Simulation summary

formula  space group  case  method  remark  result
Ag₈InAl₆TcF₃₂  P-1, #2  -  r²SCAN  the magnetic order is undecided  maximum local moment m_max 1.14 Bohr magnetons; μ_0M_s 0.04 T; FM stabilisation energy against the most favourable competing order 0.0 meV per magnetic atom
ordered K₀.₂₅Na₀.₇₅MgH₃  Im-3, #204  -  r²SCAN  -  formation energy per atom -0.31 eV per atom
Hf10TaNbSi20As4  P-1  -  r²SCAN  -  shear modulus 100 GPa; E-modulus 243 GPa
GeIr₂O₆  P-42₁m, #113  -  r²SCAN  -  formation energy per atom -1.23 eV per atom
B₇AsO₁₂  P2₁/c, #14  -  r²SCAN  -  compression modulus 17 GPa
intermetallic Li₂PdGa(111)  F-43m, #216  sites: 1  RPA, on RPBE's structures  -  H adsorption energy (RPA) -0.06 eV
Sc₄GeTe₄  C2/m, #12  -  r2SCAN+rVV10  -  density 5.30 g/cm3; E_compound − E_competing phases 3 meV atom⁻¹; energy of cohesion 4.78 eV per atom; density of states at the Fermi energy 0.09 per eV per atom
intermetallic MnCo₂Ir₅(100)  Amm2, #38  slab: large  learned potential, on a structure that it relaxed and DFT didn't  -  ΔE_N* (MLFF energy and relaxation, not DFT-relaxed) -0.62 eV; ΔE_O* (MLFF energy and relaxation, not DFT-relaxed) 0.18 eV; adsorption energy of N relative to that of O from a machine-learned potential, on a structure relaxed with that potential rather than DFT -0.80 eV